DFT results

- Ga2V3N (P4_132), r2SCAN-optimized geometry: HSE (remark: a lower, magnetic state may exist) product ρλ of resistivity and mean free path (constant mean free path) 57.5 ×10⁻¹⁶ Ω m²
- theta-tantalum(III) nitride, r2SCAN-optimized geometry: r2SCAN+SOC (remark: its Fermi surface is small, so slight doping could change this greatly) product ρλ of resistivity and mean free path (constant mean free path, along a) 620 ×10⁻¹⁶ Ω m², product ρλ of resistivity and mean free path (constant mean free path, along c) 820 ×10⁻¹⁶ Ω m², product ρλ of resistivity and mean free path (constant mean free path, from the conductivity's mean over directions) 675 ×10⁻¹⁶ Ω m²